Calculated properties

Compound  System  Functional  Remark  Result
reaction Rh(acac)(cod)* → Rh(cyclo[CCH2CH2CHCHCH2CH2CH])(acac)* + H* on Rh(211) precovered with 5.6 CH3 per nm²  1.78 nm² cell, acac: acetylacetonate, cod: 1,5-cyclooctadiene  harmonic transition-state theory on r2SCAN+rVV10//rev-vdW-DF2  the same calculation in rev-vdW-DF2 missed its lab check on clean surfaces' barriers; the slab's lower magnetic state isn't used; may be too fast, as any rise to the separated fragments isn't counted  log₁₀ of the forward rate constant k$_{f}$ (s⁻¹) at 200 °C 9.2; log₁₀ of the forward rate constant k$_{f}$ (s⁻¹) at 300 °C 9.9; log₁₀ of the forward rate constant k$_{f}$ (s⁻¹) at 400 °C 10.3; common logarithm of the reaction probability per surface collision from the gas phase at 300 °C, layer blocking not included 0.0
step CH$_{3}$CH$_{2}$OH* + Cl* → CH$_{3}$CH$_{2}$O* + HCl* on Ir(111) with a preadsorbed Cl coverage of 7.8 nm⁻²  slab area 1.03 × 10⁻¹⁴ cm² per cell  harmonic transition-state theory on RPBE//rev-vdW-DF2  the layer rearranges into a higher form than its reference, and a lower one may exist; the barrier may be too high, as the path starts above the reactants' lowest state; the search may have missed a lower arrangement of the layer  common logarithm of the rate constant of the forward reaction in s⁻¹ per site, at 200 °C and unit coverages -0.5; common logarithm of the rate constant of the forward reaction in s⁻¹ per site, at 300 °C and unit coverages 1.9; common logarithm of the rate constant of the forward reaction in s⁻¹ per site, at 400 °C and unit coverages 3.5; log10 of the site-normalized backward rate constant in s⁻¹ at unit coverages, 300 °C 3.6
reaction N2H4* → 2 NH2* on Ru(10-15) precovered with 1.2 chd per nm²  1.69 nm² cell, chd: 1,3-cyclohexadiene  harmonic transition-state theory on optB88-vdW//rev-vdW-DF2  the same calculation in rev-vdW-DF2 missed its lab check on clean surfaces' barriers  log₁₀ of the forward rate constant k$_{f}$ (s⁻¹) at 200 °C 12.1; log₁₀ of the forward rate constant k$_{f}$ (s⁻¹) at 300 °C 12.3; log₁₀ of the forward rate constant k$_{f}$ (s⁻¹) at 400 °C 12.5; log10 of the site-normalized backward rate constant in s⁻¹ at unit coverages, 300 °C -10.6
dissociation of adsorbed CH$_{3}$CH$_{2}$I into adsorbed CH$_{3}$CHI and H on C$_{6}$H$_{6}$-precovered Mo(110) (1.7 C$_{6}$H$_{6}$ per nm²)  slab area 1.75 × 10⁻¹⁴ cm² per cell  harmonic transition-state theory on RPBE//rev-vdW-DF2  only an estimate, as no saddle converged; may be too fast, as any rise to the separated fragments isn't counted; a reactant or product has no intact minimum; further bonds break past the saddle  log₁₀ of the forward rate constant k$_{f}$ (s⁻¹) at 200 °C 5.1; log₁₀ of the forward rate constant k$_{f}$ (s⁻¹) at 300 °C 6.2; log₁₀ of the forward rate constant k$_{f}$ (s⁻¹) at 400 °C 7.0
reaction AlI3* → AlI2* + I* on Al-terminated γ-TiAl(110) precovered with 3.7 CH3CH(CH3)O per nm²  slab area 1.37 × 10⁻¹⁴ cm² per cell  harmonic transition-state theory on RPBE//rev-vdW-DF2  the surface itself rearranges; the layer rearranges into a higher form than its reference, and a lower one may exist; it may split as it lands; the saddle has no imaginary mode on a rigid slab; the search may have missed a lower arrangement of the layer; the barrier may be too low, as DFT didn't follow the whole path; an earlier saddle may be higher; may be too fast, as any rise to the separated fragments isn't counted; the reactant is unbound in this method, so this means little  log₁₀ of the forward rate constant k$_{f}$ (s⁻¹) at 200 °C 10.9; log₁₀ of the forward rate constant k$_{f}$ (s⁻¹) at 300 °C 11.1; log₁₀ of the forward rate constant k$_{f}$ (s⁻¹) at 400 °C 11.3
*Si$_{2}$H$_{6}$ + *F → *SiH$_{3}$SiH$_{2}$ + *HF on tetragonal MoSi$_{2}$(112), Si-terminated, with 14.5 F/nm² preadsorbed  slab area 1.24 × 10⁻¹⁴ cm² per cell  harmonic transition-state theory on r2SCAN+rVV10//rev-vdW-DF2  the same calculation in rev-vdW-DF2 missed its lab check on clean surfaces' barriers; the surface itself rearranges; the layer rearranges into a lower form than its reference; the layer has a lower arrangement that the search missed; the barrier may be too high, as the path starts above the reactants' lowest state; the layer rearranges into a higher form than its reference, and a lower one may exist; may include a further rebuilding of the surface  common logarithm of the rate constant of the forward reaction in s⁻¹ per site, at 200 °C and unit coverages -17.9; common logarithm of the rate constant of the forward reaction in s⁻¹ per site, at 300 °C and unit coverages -12.6; common logarithm of the rate constant of the forward reaction in s⁻¹ per site, at 400 °C and unit coverages -8.9
reaction AlH3(N(CH3)3)* → AlH3* + N(CH3)3* on Al-terminated RuAl(100) precovered with 7.4 CO per nm²  slab area 1.07 × 10⁻¹⁴ cm² per cell  harmonic transition-state theory on rev-vdW-DF2  this method missed its lab check on clean surfaces' barriers; only an estimate, as no saddle converged; may be too fast, as any rise to the separated fragments isn't counted  log₁₀ of the forward rate constant k$_{f}$ (s⁻¹) at 200 °C 0.9; log₁₀ of the forward rate constant k$_{f}$ (s⁻¹) at 300 °C 3.2; log₁₀ of the forward rate constant k$_{f}$ (s⁻¹) at 400 °C 4.8; common logarithm of the reaction probability per surface collision from the gas phase at 300 °C, layer blocking not included 0.0
reaction Ni(tmeda)Cl2* → NiCl2* + tmeda* on Ni/Si-terminated NiSi(111) precovered with 2.6 N(CH3)2 per nm²  1.54 nm² cell, tmeda: tetramethylethylenediamine  harmonic transition-state theory on rev-vdW-DF2  this method missed its lab check on clean surfaces' barriers; an adsorbed state may be short-lived; the path may rise further; only an estimate, as no saddle converged; may be too fast, as any rise to the separated fragments isn't counted  log₁₀ of the forward rate constant k$_{f}$ (s⁻¹) at 200 °C 11.1; log₁₀ of the forward rate constant k$_{f}$ (s⁻¹) at 300 °C 11.2; log₁₀ of the forward rate constant k$_{f}$ (s⁻¹) at 400 °C 11.4
elementary step SiCl$_{3}$OC(CH$_{3}$)(CHC(CH$_{3}$)(O))* → SiCl$_{2}$OC(CH$_{3}$)(CHC(CH$_{3}$)(O))* + Cl* over the Co/Si-terminated CoSi$_{2}$(110) slab  -  harmonic transition-state theory on RPBE//rev-vdW-DF2  a lower, chelated state may have been missed; DFT didn't follow the whole path; the reactant is unbound in this method, so this means little  log₁₀ of the forward rate constant k$_{f}$ (s⁻¹) at 200 °C 4.3; log₁₀ of the forward rate constant k$_{f}$ (s⁻¹) at 300 °C 5.7; log₁₀ of the forward rate constant k$_{f}$ (s⁻¹) at 400 °C 6.6
CHC* → C2* + H* step on a θ-CuAl$_{2}$(101) slab with mixed Al/Cu termination  -  harmonic transition-state theory on r2SCAN+rVV10//rev-vdW-DF2  the same calculation in rev-vdW-DF2 missed its lab check on barriers; the surface itself rearranges  log₁₀ of the forward rate constant k$_{f}$ (s⁻¹) at 200 °C -1.9; log₁₀ of the forward rate constant k$_{f}$ (s⁻¹) at 300 °C 0.8; log₁₀ of the forward rate constant k$_{f}$ (s⁻¹) at 400 °C 2.7; log10 of the site-normalized backward rate constant in s⁻¹ at unit coverages, 300 °C 3.4
reaction Al(Me-amd)(C2H5)* → Al(Me-amd)* + C2H5* on Al-terminated NiAl(100)  Me-amd: N,N'-dimethylacetamidinate  harmonic transition-state theory on RPBE//rev-vdW-DF2  the barrier may be too low, as DFT didn't follow the whole path  log₁₀ of the forward rate constant k$_{f}$ (s⁻¹) at 200 °C -1.6; log₁₀ of the forward rate constant k$_{f}$ (s⁻¹) at 300 °C 0.8; log₁₀ of the forward rate constant k$_{f}$ (s⁻¹) at 400 °C 2.5; log10 of the site-normalized backward rate constant in s⁻¹ at unit coverages, 300 °C 2.1
dissociation of SiH$_{3}$Cl* into SiH$_{3}$* and Cl* on the Si-terminated NbSi$_{2}$(10$\bar{1}$2) surface precovered with 13.7 Si atoms/nm²  slab area 1.53 × 10⁻¹⁴ cm² per cell  harmonic transition-state theory on optB88-vdW//rev-vdW-DF2  the same calculation in rev-vdW-DF2 missed its lab check on clean surfaces' barriers; the layer has a lower arrangement that the search missed  log₁₀ of the forward rate constant k$_{f}$ (s⁻¹) at 200 °C 5.6; log₁₀ of the forward rate constant k$_{f}$ (s⁻¹) at 300 °C 6.7; log₁₀ of the forward rate constant k$_{f}$ (s⁻¹) at 400 °C 7.5; log10 of the reactive sticking coefficient at 300 °C -4.4
step TiI4* + Al* → TiI3* + AlI* on Al-terminated Al3Ti(110) at a pre-existing Al coverage of 17.1 per nm²  surface cell area 1.4 nm²  harmonic transition-state theory on RPBE//rev-vdW-DF2  an adsorbed state may be short-lived; it may split as it lands; the surface itself rearranges; the layer rearranges into a higher form than its reference, and a lower one may exist; only an estimate, as no saddle converged; may be too fast, as any rise to the separated fragments isn't counted  common logarithm of the rate constant of the forward reaction in s⁻¹ per site, at 200 °C and unit coverages 12.9; common logarithm of the rate constant of the forward reaction in s⁻¹ per site, at 300 °C and unit coverages 12.9; common logarithm of the rate constant of the forward reaction in s⁻¹ per site, at 400 °C and unit coverages 12.8
elementary step *Hf(NH$_{2}$)Br$_{2}$ → *Hf(HBr)(NH)Br on the Hf/N-terminated (100) surface of HfN  -  harmonic transition-state theory on r2SCAN+rVV10//rev-vdW-DF2  the same calculation in rev-vdW-DF2 missed its lab check on barriers; the path's real top is probably higher; probably too high; only an estimate, as no saddle converged  log₁₀ of the forward rate constant k$_{f}$ (s⁻¹) at 200 °C -10.6; log₁₀ of the forward rate constant k$_{f}$ (s⁻¹) at 300 °C -6.2; log₁₀ of the forward rate constant k$_{f}$ (s⁻¹) at 400 °C -3.0; lg(k$_{rev}$/s⁻¹) at 300 °C 13.0
reaction Ti(N(CH3)2)3(Cp)* → Ti(CH3NCH2)(N(CH3)2)2(Cp)* + H* on Si-terminated C54-TiSi2(111) precovered with 8.8 Cl per nm²  slab area 1.82 × 10⁻¹⁴ cm² per cell  harmonic transition-state theory on rev-vdW-DF2  this method missed its lab check on clean surfaces' barriers; the surface itself rearranges; the layer rearranges into a lower form than its reference; an adsorbed state may be short-lived; counts from the reactant's rearranged layer; may include a further rebuilding of the surface; only an estimate, as no saddle converged; may be too fast, as any rise to the separated fragments isn't counted  log₁₀ of the forward rate constant k$_{f}$ (s⁻¹) at 200 °C 8.9; log₁₀ of the forward rate constant k$_{f}$ (s⁻¹) at 300 °C 9.4; log₁₀ of the forward rate constant k$_{f}$ (s⁻¹) at 400 °C 9.8
the reaction Zr(CH3)Cp2Cl* + H* → ZrCp2Cl* + CH4* on Al-terminated D023-ZrAl3(110)  -  harmonic transition-state theory on r2SCAN+rVV10//rev-vdW-DF2  the same calculation in rev-vdW-DF2 missed its lab check on barriers; a lower minimum lies just before the saddle  common logarithm of the rate constant of the forward reaction in s⁻¹ per site, at 200 °C and unit coverages 4.1; common logarithm of the rate constant of the forward reaction in s⁻¹ per site, at 300 °C and unit coverages 5.5; common logarithm of the rate constant of the forward reaction in s⁻¹ per site, at 400 °C and unit coverages 6.5